Computed values

Q: What does DFT-PBEsol give for LiY [Cmmm] (remark: doubtful: the cell and its end members may not have kept one structure)?
A: The enthalpy of mixing ΔH_mix with respect to pure P63/mmc lithium and P63/mmc yttrium is 153.6 meV per atom.